formula	space group	method	net magnetic moment μ [μ_B/atom]
BaHgO₂ (barium mercury oxide)	R-3m, no. 166	r²SCANh	0.0
NaMnAsO₄	R-3, no. 148	r²SCAN+U	0.0